Computed values

- IrWO6 [R-3]: DFT-r2SCAN magnetic moment 0.0 μB per atom